P63mc phase of GaN incorporating 2.7×10²¹ Mg atoms per cm³ in place of 6.25% of its Ga atoms, without spin-orbit coupling, periodic arrangement of neutral dopant atoms, undoped bulk r2SCAN cell dimensions / r2SCAN (remark: not checked against measurements) / Mg character of the CBM: 0.4 % / conduction band edge spin splitting (minority minus majority): 0.016 eV